Simulation summary

According to rev-vdW-DF2, the reaction Ru(acac)2(CO)2* → Ru(acac)(CO)2* + acac* on Ru(0001) precovered with 1.3 acac per nm² (1.59 nm² cell, acac: acetylacetonate) (remark: this method missed its lab check on clean surfaces' barriers; the barrier may be too high, as the path starts above the reactants' lowest state; the saddle is mainly another motion than the bond's breaking) has an activation barrier from the adsorbed reactant of 1.14 eV.